Calculated properties

Q: What does r2SCAN+rVV10 with HSE06 band edges give for a native Pd interstitial in palladium iodate (space group Pbca, orthorhombic)?
A: The emission width at 300 K (hole capture at charge 0) is 0.47 eV.